Simulation summary

Compound; Space group; System; Theory; Remark; Result
inward diffusion of H at the Ru(0001) surface; -; 1.7 H atoms/nm², from its most stable site on the surface to that up to 2.15 Å deep, no tunneling; RPBE + harmonic transition-state theory on rescaled rev-vdW-DF2 geometries and vibrations; -; "base-10 logarithm of the rate constant in s⁻¹ at 200 °C 1.9; base-10 logarithm of the rate constant in s⁻¹ at 300 °C 3.9; base-10 logarithm of the rate constant in s⁻¹ at 400 °C 5.3"
single gas-phase pair of neutral O and Ca atoms; -; most stable electronic state found, E = 0 for the dissociated atoms; scalar-relativistic PBE0; not checked against measurements; "two-body interaction energy at 1.4 Å separation -0.793 eV; two-body interaction energy at 1.5 Å separation -2.651 eV"
Nb on Mo's site in free-standing monolayer 2H-MoTe2; -; -; dielectric-dependent range-separated hybrid r²SCAN; "depends on the cell's size; a charge is only barely stable; such values missed their lab check"; "ε(+1/0) − Ev 0.07 eV; Ec − ε(+1/0) 1.84 eV; charge-state transition energy E(+1/0) on the absolute vacuum scale -5.33 eV"
Cl atom transfer from adsorbed SiClI2 to the Si-terminated TaSi2(10-12) surface, leaving SiI2*; -; -; rev-vdW-DF2; this method missed its lab check; activation energy (Ea) relative to the adsorbed reactant state 0.35 eV
RuO2 (ruthenium dioxide); P4_2/mnm, No. 136; H diffusing interstitially, w/o tunneling, ∥ [001] (fastest axis), P_H2 = 1 bar, hypothetical dilute solid solution with no compound formed; RPBE + harmonic transition-state theory on rescaled r²SCAN geometries and vibrations; "not checked against measurements; run without spin, though r2SCAN would give the crystal moments"; "base-10 logarithm of the permeability in atoms per meter per second at 100 °C 8.2; base-10 logarithm of the permeability in atoms per meter per second at 400 °C 13.2; base-10 logarithm of the permeability in atoms per meter per second at 800 °C 15.6"
bare Mo(110) surface; -; "surface Mo atom (bonded to 10 Mo, and to N of the adsorbate; 0.1 Å above the adsorbate-free surface's top heavy atom; one of 2 alike) beside intact adsorbed N2, surface coverage 0.89 nm⁻²"; r²SCAN ΔSCF on r²SCAN+rVV10 geometries; -; "BE(Mo 3d5/2) relative to the Fermi edge with single-line experimental calibration 227.95 eV; Mo 3d5/2 core-level shift with respect to the substrate line 0.05 eV; Mo 3d5/2 XPS shift due to initial-state effects, measured from the substrate's own peak 0.19 eV; Mo 3d5/2 XPS shift due to final-state effects, measured from the substrate's own peak -0.14 eV"
RuAl (ruthenium aluminide); Pm-3m, No. 221; F bound to the Ru vacancy, F with 2 Al and 2 Ru neighbors; PBEsol on rescaled r²SCAN geometries; not checked against measurements; "Eb of interstitial F to the vacancy (no ZPE, Eb > 0 for attraction) 3.13 eV; F–vacancy binding energy (relative to interstitial F, positive for attraction, with r2SCAN ZPE correction) 3.15 eV"
the reaction PH3* → PH2* + H* on Si-terminated CoSi2(111); -; -; harmonic transition-state theory on RPBE//rev-vdW-DF2; -; "lg(k_fwd/s⁻¹) at 200 °C 4.2; lg(k_fwd/s⁻¹) at 300 °C 5.7; lg(k_fwd/s⁻¹) at 400 °C 6.9; log10 of the reverse reaction rate per site in s⁻¹ at unit coverages and 300 °C 4.1; log10 of the reactive sticking coefficient at 300 °C -5.1"
alpha-silicon nitride; P31c, No. 159; Ir on the Si site, 6c site, 4-fold coordinated by nitrogen, average site–N distance 1.74 Å; HSE06; "spin-orbit coupling matters here, and is left out; less sure for a partly filled d or f shell; an unsure finite-size correction; the host's gap may be too narrow"; "ε(-4/-5) − Ev 5.44 eV; Ec − ε(-4/-5) 0.70 eV"
dissociative electron ionisation of an isolated CHBrI molecule giving neutral CHI, Br⁺ and 2 outgoing electrons; -; -; ωB97M-V//ωB97X-D3(BJ); "not checked against measurements; a ground state's spin is unsure"; thermochemical threshold at 0 K 14.71 eV
TiP-type HfAs; -; at the r2SCAN equilibrium geometry; PBEsol + Boltzmann transport with a constant mean free path; the same calculation in r2SCAN missed its lab check; "Hall carrier concentration nH at 295 K (from the magnitude of the mean RH) 0.529 ×10²² cm⁻³; ratio of Hall mobility to mean free path (in nm) at 295 K 4.11 cm²/Vs"
gas-phase reaction WOI2 → WI2 + O; -; -; a collision-limit estimate on ωB97M(2)//PBE0-D3(BJ) with Lindemann falloff; not checked against measurements; log10 of the upper limit to the rate constant in s⁻¹ at 300 °C in 100 Pa of N2 -53.6